Calculations on Mg2Hg4Se5S [Cm] with DFT-r2SCAN yield a CBM effective mass of 0.07 m0.
With WC, we obtain for KNaLiVTe4 [I-4] a CBM effective mass of 0.56 m0.
Calculations on CsLaTe2 [R-3m] with DFT-PBEsol yield a CBM effective mass of 0.50 m0.
With DFT-PBEsol, we obtain for BAl4As4Sb [Imm2] (remark: doubtful: the gap is so narrow that the bands may be inverted) a CBM effective mass of 0.23 m0.